| Crystal | Space group | Case | Theory | Result |
|---|---|---|---|---|
| YMg5Zr4 | Cmmm | spin-orbit: if heavy | linear response in r²SCAN | total EPC strength 0.58 |
| CsRbHfWB2O9 | C2 | - | DFT (r2SCAN) | density 4.52 g/cm³; ΔE vs. competing phases 32 meV per atom; cohesive energy of the solid 6.30 eV/atom |